Computed values

Formula; Symmetry; Case; Functional; Remark; Result
amorphous multicomponent oxide with In, Ga and Zn cations in a mole ratio of 5:1:6; -; "O atom (neighbours Zn at 1.92 Å (which has 4 O), Zn at 1.99 Å (3 O), Zn at 2.09 Å (4 O); H at 2.29 Å; 1.69 Å from the defect) at an O vacancy holding one H (charge -1; as H on metal; the missing O was bonded to 1 In, 1 Ga and 2 Zn; nearest metals Zn at 1.9 Å, Ga at 1.9 Å, In at 2.2 Å, Zn at 2.3 Å and Zn at 3.4 Å)"; HSE06 on r2SCAN geometries; "such values missed their lab check; a learned potential made the glass; it may ionize in a larger cell; metals trap two of the electrons, and in HSE06 such forms are almost never as stable as charge +1"; "¹⁷O NMR quadrupolar coupling parameter C_Q -5.41 MHz; quadrupolar asymmetry parameter ηQ 0.68"
YNiIn; P-62m; cell and coordinates from the r²SCAN meta-GGA; r2SCAN + Boltzmann transport with a constant relaxation time; "this method missed its lab check on Hall coefficients for a constant mean free path; so anisotropic that a polycrystal's value can lie far from the mean"; "ordinary Hall coefficient R0 at 295 K in a weak field parallel to a (negative for electron-like carriers) 1.76 ×10⁻¹⁰ m³/C; ordinary part of the weak-field Hall coefficient at 295 K for H//c (RH < 0 if electron-like) 10.0 ×10⁻¹⁰ m³/C; low-field ordinary Hall constant at 295 K, averaged over field directions (positive if hole-like) 4.52 ×10⁻¹⁰ m³/C"
reaction CoCl2(NH3)(g) → CoCl(NH3)(g) + Cl(g); -; -; ωB97M-V//ωB97X-D3(BJ); not checked against measurements; bond dissociation energy at 0 K 3.61 eV
antipolar orthorhombic (Pbca) HfO2 with Zr on 75% of the cation sites; -; stress-free, one quasi-random Zr24Hf8O64 cell; r2SCAN+rVV10; -; volume per cation site 33.45 Å³